Calculated properties

When Ba2AuSb (P4/mmm) is calculated with r²SCAN, the cell parameter a is 5.803 Å and the c-axis length is 4.209 Å.
We ran r²SCAN+rVV10 on Lu-site Sr (Sr_Lu) in scheelite-type lutetium vanadate (1 in every 4 substituted) and found that its total magnetic moment per cell is 1 μB and its largest single-site spin moment (m_max) is 0.171 μB.
We ran r²SCAN+D3(BJ) on Mo1 Nb1 S8 W2 (No. 25) and found that its cell parameter a is 3.213 Å, its b is 12.20 Å and its c-axis length is 5.567 Å.
When Hf2Zr3SSe9 (Cm) is calculated with rev-vdW-DF2 (remark: doubtful: the gap is so narrow that the bands may be inverted), the electron effective mass is 0.43 mₑ.